Within a dielectric-dependent hybrid + SOC, a LaGa0.5Sc0.5O3/BiGa0.5Sc0.5O3 heterostructure grown on BiGa0.5Sc0.5O3(001) (remark: this method failed a lab check: barrier for electrons) is found to have an electron barrier from the first layer into the second of -2.30 eV.
Within r2SCAN+rVV10, a tetragonal TiSb2(110)/fcc Al(111) stack is found to have a work of separation of 1.78 J/m², a shortest distance across of 2.71 Å and a contact potential of 0.496 eV.
Within r2SCAN+rVV10, a tetragonal AgLaOS(102)/rock-salt MgO(100) stack is found to have a work of separation of 0.841 J/m², a shortest distance across of 2.07 Å and an interface dipole of 0.628 eV.
Within r2SCAN+rVV10 with HSE06 band edges, ScOBr on SiH is found to have an electron barrier from the lower sheet into the upper of -0.644 eV.
Within r2SCAN+rVV10, a bcc Ta(110)/tetragonal Tb2O2Te(101) stack is found to have a shortest distance across of 2.14 Å and an interface dipole of 3.50 eV.
Within r2SCAN+rVV10, a bcc Nb(110)/hexagonal Nb2GaC(0001) stack is found to have a work of separation of 5.10 J/m², a shortest distance across of 2.86 Å and a contact potential of -0.0847 eV.
a cubic LaSb(100)/rhombohedral BaSiF6(11-20) stack was studied in r2SCAN+rVV10, where its shortest distance across equals 2.66 Å and its interface dipole equals 0.415 eV.
Within r2SCAN+rVV10, Pm-3m ScPt3(100) on P21/m PbTi3O7(001), fit 2 (remark: this method failed a lab check: work of separation) is found to have a work of separation of 1.88 J/m².
the cubic RuGe(110)/cubic antiperovskite Ca3PN(110) heterojunction was studied in r2SCAN+rVV10 with HSE06 band edges, where its valence offset (film less substrate) equals 0.528 eV and its conduction offset (film less substrate) equals -0.540 eV.
Within r2SCAN+rVV10, a tetragonal SrTiN2(001)/cubic ZnSe(100) stack, coincidence cell 2 is found to have a work of separation of 1.25 J/m², a shortest distance across of 1.93 Å and an interface dipole of -2.13 eV.
a hexagonal SrPd5(10-10)/trigonal La2O3(0001) stack was studied in r2SCAN+rVV10 (remark: this method failed a lab check: work of separation), where its work of separation equals 1.17 J/m².
Within r2SCAN+rVV10, an orthorhombic YBO3(100)/tetragonal CuAlS2(110) stack is found to have a work of separation of 1.21 J/m², a shortest distance across of 1.78 Å and an interface dipole of -2.48 eV.
Within r2SCAN+rVV10, a cubic MgTe2(100)/ferroelectric orthorhombic ZrO2(100) stack is found to have a work of separation of 0.766 J/m², a shortest distance across of 2.04 Å and an interface dipole of 0.437 eV.
Within r2SCAN+rVV10 with HSE06 band edges, the cubic CaTe(100)/rock-salt PbPo(100) heterojunction is found to have a valence offset (film less substrate) of -0.763 eV and a conduction offset (film less substrate) of 1.12 eV.
a D0a TaNi3(100)/tetragonal MnF2(100) stack was studied in r2SCAN+rVV10 (remark: this method failed a lab check: work of separation), where its work of separation equals 1.70 J/m².
the single-layer PbI2/Cr(110) interface was studied in r2SCAN+rVV10 with HSE06 band edges (remark: the sheet didn't stay whole; this method failed a lab check: a barrier's change between two contacts, against spectra), where its hole barrier equals 1.55 eV.